Calculated properties

With r2SCAN+rVV10, we obtain for HfSnSSe3 (space group Cm) an energy of formation of -1.1 eV/atom.